Q: What does r2SCAN give for a boron atom occupying a silicon lattice site neighboring a fluorine atom occupying a carbon lattice site in 4H-silicon carbide (P63mc, hexagonal) (4H polytype, charge 0, Cs symmetry, atom: the defect's B, with 3 C as neighbours)?
A: The highest local vibrational mode (LVM) frequency with only this atom allowed to move is 750 cm⁻¹, the Einstein-oscillator wavenumber ν̃_E for one atom vibrating along its second-stiffest axis in an otherwise rigid lattice is 715 cm⁻¹ and the lowest principal Einstein frequency of the atom with the rest of the lattice held fixed is 604 cm⁻¹.

Task: estimate the r2SCAN result for substitutional aluminum neighboring substitutional boron in diamond cubic silicon (charge -1, C3v symmetry, atom: the defect's Al, with 1 B and 3 Si as neighbours) (remark: a nearby empty level may soften the modes too much).
Answer: highest local vibrational mode (LVM) frequency with only this atom allowed to move 312 cm⁻¹, Einstein-oscillator wavenumber ν̃_E for one atom vibrating along its second-stiffest axis in an otherwise rigid lattice 301 cm⁻¹ and lowest principal Einstein frequency of the atom with the rest of the lattice held fixed 286 cm⁻¹

Task: estimate the r2SCAN result for a carbon atom occupying a silicon lattice site neighboring a fluorine atom occupying an oxygen lattice site in alpha-quartz silicon dioxide (P3221, trigonal) (charge 0, C1 symmetry, atom: the defect's F, with 1 Si as neighbours).
Answer: highest local vibrational mode (LVM) frequency with only this atom allowed to move 728 cm⁻¹, Einstein-oscillator wavenumber ν̃_E for one atom vibrating along its second-stiffest axis in an otherwise rigid lattice 233 cm⁻¹ and lowest principal Einstein frequency of the atom with the rest of the lattice held fixed 228 cm⁻¹

Q: What does RPBE at r²SCAN's lattice give for a silicon antisite on the nitrogen site in β-silicon nitride (charge +1, C3 symmetry, atom: the defect's Si, with 1 N and 3 Si as neighbours)?
A: The highest local vibrational mode (LVM) frequency with only this atom allowed to move is 547 cm⁻¹.